| compound | space group | functional | remark | result |
|---|---|---|---|---|
| beta-ZnMoO$_4$ | - | the Bethe-Salpeter equation (on r2SCAN's bands) | - | BSE binding energy of the lowest singlet exciton 0.403 eV; energy of the first bright exciton relative to the lowest singlet exciton 0.000 meV; total oscillator strength density of the lowest-lying bright exciton 0.52 per nm³; polarization-maximized oscillator strength of the lowest bright excitonic transition 1.6 per nm³; singlet–triplet exchange splitting of the lowest exciton 109.2 meV |
| LiPt$_2$S$_3$ | P6$_3$mc | HSE06 with spin-orbit coupling | - | difference between the direct and fundamental band gaps (HSE06+SOC) 0.10 eV; HSE06 energy gap without minus with spin-orbit interaction 0.09 eV |
| Cs2BiNb5O15 | P4bm | HSE06 | - | total magnetic moment per atom 0.0 Bohr magnetons per atom |
| PbHfCl$_6$ | P$\bar{3}$1c | r2SCAN+rVV10 | without LO-TO splitting | highest optical phonon frequency at Γ 340 cm⁻¹ |